| crystal | symmetry | method | softest optical mode frequency at q = 0 (negative if unstable) [cm⁻¹] |
|---|---|---|---|
| NbPt2 | I4/mmm | DFT (LDA) | 113.2 |